Simulation summary

[PET-OMat-S (machine-learned potential)] Ge3Si3P8 [No. 6] (remark: without LO-TO splitting): highest zone-center phonon frequency = 511 cm-1
[PET-OMat-S (machine-learned potential)] vanadium nitride (VN) [No. 194], (0001) in-plane biaxial strain of -2% (remark: without LO-TO splitting): highest zone-center phonon frequency = 667 cm-1
[SevenNet-0 (machine-learned potential)] ScAg2 [No. 191], under 3 GPa (remark: without LO-TO splitting): highest zone-center phonon frequency = 177 cm-1
[PET-OMat-S (machine-learned potential)] NbW2Mo [Pmmm] (remark: without LO-TO splitting): highest zone-center phonon frequency = 269 cm-1
[PET-OMat-S (machine-learned potential)] antimony telluride (Sb2Te3), atomically thin sheet, uniaxially strained by +1.6% along a shortest lattice vector (remark: without LO-TO splitting): highest zone-center phonon frequency = 166 cm-1
[DFT (PBE)] Sn2Ge3Pb3 [P3m1] (remark: without LO-TO splitting): highest zone-center phonon frequency = 188 cm-1
[DFT-LDA] Al2NP [P3m1], at 15 GPa (remark: without LO-TO splitting): highest zone-center phonon frequency = 727 cm-1
[PET-MAD-S 1.6 (machine-learned potential)] Cd3Mg5S8 [P3m1] (remark: without LO-TO splitting): highest zone-center phonon frequency = 404 cm-1
[PET-OMat-S (machine-learned potential)] HfZrIn6 [No. 107] (remark: without LO-TO splitting): highest zone-center phonon frequency = 163 cm-1
[SevenNet-l3i5 (machine-learned potential)] Pb2SnNbO6 [No. 123] (remark: without LO-TO splitting): highest zone-center phonon frequency = 599 cm-1
[DFT (PBEsol)] Mg3ZnS4 [No. 65] (remark: without LO-TO splitting): highest zone-center phonon frequency = 350 cm-1
[MACE-MPA-0 (machine-learned potential)] CsLiH2O2 [No. 6] (remark: without LO-TO splitting): highest zone-center phonon frequency = 3728 cm-1
[PBE+D3] MgZnO2 [No. 65], (001) in-plane biaxial strain of -1.6% (remark: without LO-TO splitting): highest zone-center phonon frequency = 602 cm-1
[MACE-MPA-0 (machine-learned potential)] Ba2PbSnO6 [No. 123] (remark: without LO-TO splitting): highest zone-center phonon frequency = 608 cm-1
[optB88-vdW] LuNi2Si2 [No. 139] (remark: without LO-TO splitting): highest zone-center phonon frequency = 422 cm-1
[DFT (PBE)] Pt2Ni2GeSi3 [P4mm] (remark: without LO-TO splitting): highest zone-center phonon frequency = 426 cm-1